Calculated properties

PET-OMat-S (machine-learned potential) predicts that stannite-type copper manganese tin sulfide (+1% equibiaxial strain in (110)) has a lowest optical phonon at the zone centre (negative if imaginary) of 71.92 cm⁻¹.
DFT-LDA gives Ba$_3$Ca (#139) (at the lattice parameters of Ba$_3$Sr) a density of states within about 0.2 eV of the Fermi level of 1.720 states/eV per atom and a mean Fermi velocity of 2.357 10⁵ m/s.
GGA-PBEsol predicts that ScAuZnAl (#216) has a volume of 16.6 Å³/atom.
DFT-LDA predicts that GeSi$_3$ (#8) has a calculated smallest direct gap of 0.766 eV.
optPBE-vdW predicts that GeSb2Se2Te2 (R-3m) (+2% biaxial strain in the (10-10) plane) has a density of states within about 0.2 eV of the Fermi level of 0.108 states/eV per atom, an energy relative to the unstrained cell of 5.238 meV/atom and a mean in-plane stress, positive in tension of 1.424 GPa.
HSE gives SrAgSi (#194) (at the lattice parameters of SrCuSi) (remark: doubtful: the average over energy may be far from the value at the Fermi level itself, and can even change the other way) a density of states within about 0.2 eV of the Fermi level of 0.346 states/eV per atom.
HSE06+BSE predicts that MgAs2O6 (P-31m) (-2.4% uniaxial strain along [11-20]) has a refractive index at 589 nm with excitons of 1.903.
TM predicts that TaRu2Ge (Fm-3m) has a density of states within about 0.2 eV of the Fermi level of 1.356 states/eV per atom and a mean Fermi velocity of 1.948 10⁵ m/s.